First-principles data

compound, case, theory, remark, "E_seg^FS (substitutional site in bulk Cu → as-cleaved surface site, negative = bound) [eV]"
Cu (fcc) sigma-9 (221)[1-10] symmetric tilt boundary containing Ta, one solute atom per 0.77 nm², r²SCAN, not checked against measurements, 0.52